crystal	space group	case	method	result
ordered Si0.5Ge0.5	#4	[100] axis strained uniaxially by -3%	Tersoff (force field)	strain energy per atom 4.671 meV/atom; σ (uniaxial, tension positive) -2.437 GPa
MoPtRhTa	#47	-	HSE	near-Fermi-level density of states (DOS, window half-width ≈ 0.2 eV) 0.312 states/eV per atom; Fermi-surface average of vF 9.085 10⁵ m/s
Ti2PdPtZn2In2	P-4m2	-	r²SCAN	near-Fermi-level density of states (DOS, window half-width ≈ 0.2 eV) 0.458 states/eV per atom
Hf4PSi	#97	-	SevenNet-0 (machine-learned potential)	c44 77.08 GPa; Poisson's ratio νH in the Hill approximation 0.321; longitudinal sound velocity vl (polycrystalline) 4.692 km/s; S-wave velocity of the polycrystalline material 2.408 km/s; Debye temperature ΘD from the average sound velocity 304.9 K